compound	symmetry	case	theory	remark	result
Cu3AsS4	P-43m	-	LDA	-	density of states within about 0.4 eV of the Fermi level 0.385 states/eV per atom
CsCl-type TlLa(1 1 0) slab	-	11.1 Å slab	LDA	doubtful: it includes the strain energy of another functional's geometry	surface energy 0.90 J/m²
Li4BaBi2	R-3m	-	PET-OMat-S (machine-learned potential)	-	shear modulus (Hill average) 19.90 GPa; Young's modulus (Hill average) 47.12 GPa; elastic constant C11 59.05 GPa; elastic constant C12 11.59 GPa; elastic constant C13 7.45 GPa; elastic constant C33 53.25 GPa
Ag2SiSeTe2(0 1 0) slab	Cmc2_1	3.7 Å slab	LDA	doubtful: it includes the strain energy of another functional's geometry	surface energy 0.31 J/m²
VNb2ZrN4	Pmm2	W substitutional on Nb (site 1 of 2), 1 out of 8	OFR2	doubtful: it includes the strain energy of another functional's geometry	substitution energy 1.74 eV
CuCo3Ni2S8	R3m	neutral Ni vacancy (6-fold site), 28-atom cell	r²SCAN	-	mean outward shift of the defect site's first shell of neighbours 0.015 Å; largest shift of a host atom 0.087 Å
Sn2Ge4SeTe5	Pm	neutral vacant Te site (site 3 of 5), supercell size: 24 atoms, reference: pure elements	TM	doubtful: it includes the strain energy of another functional's geometry	formation energy 1.06 eV
KHO(0 1 0) slab	P2_1/c	3.9 Å slab	GGA-PBEsol	-	ionization potential 4.15 eV
orthorhombic RuB2	-	-	vdW-DF-C09	-	density of states within about 0.4 eV of the Fermi level 0.254 states/eV per atom
PtNi2F8	-	(001)-cut slab, ~8 Å thick, indexed on the ordered crystal's axes, outermost F replaced by H	GGA-PBEsol	-	ionization potential 5.77 eV
RhMoZrHf	F-43m	Ag substitutional on Rh, 1 out of 8	HSE	-	substitution energy 2.16 eV
Pt4Ru	I4/m	neutral H interstitial, Pt-rich environment, 30 atoms per supercell	HSE	doubtful: it includes the strain energy of another functional's geometry	formation energy 0.45 eV
Sn5NiY3	P31m	neutral vacant Sn site (9-fold site), 27-site supercell	r²SCAN	-	density of states within about 0.4 eV of the Fermi level 0.557 states/eV per atom
PtRu6(11-20) slab	R-3m	5.4 Å slab	r²SCAN	-	mean distance to the nearest neighbour 2.525 Å; distance between the film's outermost nuclei 4.008 Å; shortest distance between two atoms 2.465 Å
In5AlP6	C2	neutral In vacancy (site 2 of 3), 36-atom cell, from the pure elements	r2SCAN+D4	-	formation energy 5.04 eV
Bi3Pt2Mg8(1 0 0) slab	Cmmm	13.4 Å slab	GGA-PBEsol	-	mean distance to the nearest neighbour 2.738 Å; distance between the film's outermost nuclei 12.70 Å; shortest distance between two atoms 2.598 Å